DFT results

xenotime-type ScPO4 by r2SCAN → ν of the strongest IR band within 770–1250 cm⁻¹ 987 cm⁻¹, IR intensity ratio I_max(770–1250 cm⁻¹)/I_total(full spectrum) 39 %, maximum IR mode intensity (770–1250 cm⁻¹) 2285 km/mol per formula unit, total IR intensity per unit volume between 770 and 1250 cm⁻¹ 54.96 km/mol per Å³
ZrSiO4 (I41/amd) by r2SCAN → ν of the strongest IR band within 770–1250 cm⁻¹ 868 cm⁻¹, IR intensity ratio I_max(770–1250 cm⁻¹)/I_total(full spectrum) 40 %, maximum IR mode intensity (770–1250 cm⁻¹) 2536 km/mol per formula unit, total IR intensity per unit volume between 770 and 1250 cm⁻¹ 54.74 km/mol per Å³
LuSiB3O8 (P21/c, #14) by r2SCAN → ν of the strongest IR band within 770–1250 cm⁻¹ 883 cm⁻¹, IR intensity ratio I_max(770–1250 cm⁻¹)/I_total(full spectrum) 9 %, maximum IR mode intensity (770–1250 cm⁻¹) 1147 km/mol per formula unit, total IR intensity per unit volume between 770 and 1250 cm⁻¹ 73.70 km/mol per Å³
LiSiON (Pca21) by r2SCAN → ν of the strongest IR band within 770–1250 cm⁻¹ 834 cm⁻¹, IR intensity ratio I_max(770–1250 cm⁻¹)/I_total(full spectrum) 24 %, maximum IR mode intensity (770–1250 cm⁻¹) 801 km/mol per formula unit, total IR intensity per unit volume between 770 and 1250 cm⁻¹ 55.13 km/mol per Å³
P2TeO7 (P21, #4) by r²SCAN+rVV10 → ν of the strongest IR band within 770–1250 cm⁻¹ 966 cm⁻¹, IR intensity ratio I_max(770–1250 cm⁻¹)/I_total(full spectrum) 18 %, maximum IR mode intensity (770–1250 cm⁻¹) 2101 km/mol per formula unit, total IR intensity per unit volume between 770 and 1250 cm⁻¹ 57.89 km/mol per Å³